r2SCAN predicts that the (100) surface of Ba2InNbO6 (Fm-3m) (ending in InNbO4 over O, from the bulk band edges) has a valence band maximum below the vacuum level of 6.22 eV.
r2SCAN+rVV10 predicts that the (10-12) surface of InSiSe3 (P-31m, trigonal) (Se termination above Se, InSi, Se and Se, from the bulk band edges) has a valence band maximum below the vacuum level of 6.05 eV.
r2SCAN+rVV10 predicts that the (100) surface of PbC2O4·2H2O (Pnma, orthorhombic) (2 O termination above PbH2, from the bulk band edges) has a valence band maximum below the vacuum level of 6.25 eV.
r2SCAN gives the (110) surface of AgNb3O8 (Ibam, orthorhombic) (O termination above O and 2 O, from the bulk band edges) a valence band maximum below the vacuum level of 7.54 eV.
r2SCAN gives the (010) surface of Ge4Se3S (Pmn21) (ending in Ge2SeS over Ge2Se2, from the bulk band edges) a valence band maximum below the vacuum level of 4.57 eV.
HSE06 predicts that the (10-1) surface of bismuth selenide (P2_1/m, monoclinic) (Se termination above Se and Bi, from the bulk band edges) has a valence band maximum below the vacuum level of 5.69 eV.
r2SCAN predicts that the (100) surface of copper tungstate (P-1, triclinic) (O termination above O, CuW, O, O and O, from the bulk band edges) has a valence band maximum below the vacuum level of 7.29 eV.
HSE06 gives the (210) surface of perovskite potassium nickel trifluoride (KF termination above NiF2, from the bulk band edges) a valence band maximum below the vacuum level of 6.96 eV.
HSE06 predicts that the (110) surface of stephanite (Ag5SbS4) (a half layer of Ag termination above a half layer of S, a half layer of S, a half layer of Ag and Ag, from the bulk band edges) has a valence band maximum below the vacuum level of 6.15 eV.
HSE06 gives the (001) surface of BiCuO3 (Pnma, orthorhombic) (Bi (out of Bi2Cu2) termination above 2 O, O, BiCu2 (out of Bi2Cu2) and O, from the bulk band edges) a valence band maximum below the vacuum level of 4.21 eV.
HSE06 predicts that the (11-20) surface of potassium hexahydroxoplumbate(IV) (R-3, rhombohedral) (a half layer of H termination above O, a half layer of H and O, from the bulk band edges) has a valence band maximum below the vacuum level of 7.48 eV.
r2SCAN predicts that the (010) surface of NaLiCO3 (P1) (ending in Na over Na and O, from the bulk band edges) has a valence band maximum below the vacuum level of 4.86 eV.
r2SCAN+rVV10 predicts that the (11-20) surface of Ga7Te10 (R32) (ending in 2 Te over 2 Ga and Te, from the bulk band edges) has a valence band maximum below the vacuum level of 5.38 eV.
r2SCAN predicts that the (101) surface of Mg2SnSiP4 (I-4) (ending in half a plane of P over Mg, P and Sn, from the bulk band edges) has a valence band maximum below the vacuum level of 5.07 eV.
r2SCAN gives the (001) surface of thenardite-type cadmium orthosilicate (2 O termination above Cd2Si, from the bulk band edges) a valence band maximum below the vacuum level of 7.10 eV.
HSE06 gives the (100) surface of Sr3InP3 (Pnma, orthorhombic) (P termination above Sr, from the bulk band edges) a valence band maximum below the vacuum level of 3.40 eV.